Simulation summary

formula & symmetry & theory & calculated minimum direct band gap [eV] \\
\hline
BrCaCl & Cmmm & GW (G0W0@PBE) & 7.722 \\